unimolecular gas-phase decomposition of SnF(NH2) to SnF + NH2 by PBE0-D3(BJ)//ωB97X-D3(BJ) (remark: not checked against measurements) => bond dissociation energy at 0 K 3.26 eV
SnFI2 → SnFI + I (gas phase) by ωB97M-V//ωB97X-D3(BJ) (remark: not checked against measurements) => bond dissociation energy at 0 K 0.75 eV
gas-phase dissociation SiCl2(OSiMe3) → SiCl2 + OSiMe3 by B2GP-PLYP-D3(BJ)//ωB97X-D3(BJ) (remark: not checked against measurements) => bond dissociation energy at 0 K 4.02 eV
CoOCl → CoO + Cl (gas phase) by B2GP-PLYP-D3(BJ)//ωB97X-D3(BJ) (remark: not checked against measurements; spin-contaminated) => bond dissociation energy at 0 K 4.71 eV
SbO(OH)2 → Sb(OH)2 + O (gas phase) by B2GP-PLYP-D3(BJ)//ωB97X-D3(BJ) (remark: not checked against measurements) => bond dissociation energy at 0 K 3.14 eV
the gas-phase dissociation MoCl2I → MoClI + Cl by CCSD(T)//ωB97X-D3(BJ) (remark: not checked against measurements) => bond dissociation energy at 0 K 3.89 eV
BiF4 → BiF3 + F (gas phase) by B2GP-PLYP-D3(BJ)//ωB97X-D3(BJ) (remark: not checked against measurements) => bond dissociation energy at 0 K 0.88 eV
gas-phase dissociation ZnEt(NHMe) → Zn(NHMe) + C2H5 by B2GP-PLYP-D3(BJ)//ωB97X-D3(BJ) (remark: not checked against measurements) => bond dissociation energy at 0 K 2.91 eV
splitting of TeF(g) into atomic tellurium and atomic fluorine by PBE0-D3(BJ)//ωB97X-D3(BJ) (remark: not checked against measurements) => bond dissociation energy at 0 K 3.43 eV
SiH3I → SiH2I + H (gas phase) by B2GP-PLYP-D3(BJ)//ωB97X-D3(BJ) (remark: not checked against measurements) => bond dissociation energy at 0 K 3.71 eV
gas-phase dissociation Re(O)Me → ReO + CH3 by B2GP-PLYP-D3(BJ)//ωB97X-D3(BJ) (remark: not checked against measurements; a ground state's spin is unsure; lacks the spin-orbit correction) => bond dissociation energy at 0 K 3.22 eV
HCNH → HNC + H (gas phase), parent molecule: iminomethyl radical by CCSD(T)//ωB97X-D3(BJ) (remark: not checked against measurements) => bond dissociation energy at 0 K 1.34 eV
gas-phase dissociation GeMe2(NMe2) → GeMe(NMe2) + CH3 by r2SCAN-D4//ωB97X-D3(BJ) (remark: not checked against measurements) => bond dissociation energy at 0 K 1.43 eV
CH2ClBr → CHClBr + H (gas phase) by r2SCAN-D4//ωB97X-D3(BJ) (remark: not checked against measurements) => bond dissociation energy at 0 K 3.85 eV
gas-phase dissociation AgCl(PMe3) → Ag(PMe3) + Cl by ωB97M-V//ωB97X-D3(BJ) (remark: not checked against measurements) => bond dissociation energy at 0 K 4.62 eV
the gas-phase dissociation BH2(CF3) → BH(CF3) + H by r2SCAN-D4//ωB97X-D3(BJ) (remark: not checked against measurements) => bond dissociation energy at 0 K 4.35 eV
the gas-phase dissociation SiH2(OiPr) → SiH(OiPr) + H by ωB97M-V//ωB97X-D3(BJ) (remark: not checked against measurements) => bond dissociation energy at 0 K 2.16 eV
GeH2I → GeH2 + I (gas phase) by ωB97M-V//ωB97X-D3(BJ) (remark: not checked against measurements) => bond dissociation energy at 0 K 1.70 eV
gas-phase dissociation MoCpH2 → MoH2 + Cp by B2GP-PLYP-D3(BJ)//ωB97X-D3(BJ) (remark: not checked against measurements) => bond dissociation energy at 0 K 3.64 eV
gas-phase dissociation n-C3F7I → C2F5 + CF2I, parent molecule: heptafluoro-1-iodopropane by PBE0-D3(BJ)//ωB97X-D3(BJ) (remark: not checked against measurements) => bond dissociation energy at 0 K 3.42 eV
splitting of SeS(g) into atomic selenium and atomic sulfur by PBE0-D3(BJ)//ωB97X-D3(BJ) (remark: not checked against measurements) => bond dissociation energy at 0 K 3.98 eV
unimolecular gas-phase decomposition of BH3(AsH3) to BH3 + AsH3 by B2GP-PLYP-D3(BJ)//ωB97X-D3(BJ) (remark: not checked against measurements) => bond dissociation energy at 0 K 0.60 eV
splitting of TiO(g) into atomic titanium and atomic oxygen by r2SCAN-D4//ωB97X-D3(BJ) (remark: not checked against measurements; a ground state's spin is unsure) => bond dissociation energy at 0 K 7.66 eV
the gas-phase dissociation AlCl3(C2H4) → AlCl3 + C2H4 by CCSD(T)//ωB97X-D3(BJ) (remark: not checked against measurements) => bond dissociation energy at 0 K 0.50 eV